Within LAK, Si2CGe [P-4m2] is found to have a density of states within about 0.2 eV of the Fermi energy of 0.117 states/eV per atom.
AgAlTe2 [P3m1] was studied in r2SCAN, where its density of states within about 0.2 eV of the Fermi energy equals 0.102 states/eV per atom.
VNbS4 [Cmmm] was studied in LDA, where its density of states within about 0.2 eV of the Fermi energy equals 0.632 states/eV per atom.
Mn3CoSi4 (manganese cobalt silicide) [R3] was studied in r2SCAN, where its density of states within about 0.2 eV of the Fermi energy equals 0.438 states/eV per atom, its DOS spin polarization near EF equals -42.19 % and its max. atomic spin moment ms equals 2.339 μ_B.
ordered MnSe0.5Te0.5 [P-6m2] (biaxial ε∥ = -1%, (11-20) plane) was studied in BLYP (remark: doubtful), where its density of states within about 0.2 eV of the Fermi energy equals 0.126 states/eV per atom.
Within PBEsol, Sc2ZnSn [P4/mmm] is found to have a density of states within about 0.2 eV of the Fermi energy of 0.575 states/eV per atom and a mean Fermi speed of 3.141 10⁵ m/s.
Within LAK, intermetallic MoCrNi2 [P4/mmm] (biaxial ε∥ = +2.4%, (001) plane) (remark: doubtful) is found to have a density of states within about 0.2 eV of the Fermi energy of 1.065 states/eV per atom and a mean Fermi speed of 3.043 10⁵ m/s.
intermetallic AgCu2Al3 [P2/m] was studied in LDA, where its density of states within about 0.2 eV of the Fermi energy equals 0.310 states/eV per atom.
Within r2SCAN+rVV10, intermetallic AgIn [P-6m2] (biaxial ε∥ = +2%, (11-20) plane) is found to have a density of states within about 0.2 eV of the Fermi energy of 0.257 states/eV per atom and a mean Fermi speed of 12.36 10⁵ m/s.
ordered Sn0.4Ge0.6 [Cm] (biaxial ε∥ = +0.75%, (001) plane) was studied in LDA, where its density of states within about 0.2 eV of the Fermi energy equals 0.064 states/eV per atom.
intermetallic Ru2PtCuAl [I4mm] was studied in r2SCAN, where its density of states within about 0.2 eV of the Fermi energy equals 0.958 states/eV per atom.
intermetallic Re3Ga [Cmcm] was studied in SCAN, where its density of states within about 0.2 eV of the Fermi energy equals 0.521 states/eV per atom.